Simulation summary

r²SCAN+rVV10 shifted to the HSE06 gap predicts that BaAgTeF [P4/nmm, No. 129] has a long-wavelength refractive index of 2.45, an optical permittivity ε_opt of 6.00, a refractive index at 589 nm of 2.65, a birefringence Δn at long wavelengths of 0.068, a refractive-index anisotropy at 589 nm of 0.116 and an E_onset (direct absorption, α = 1/μm) of 2.57 eV.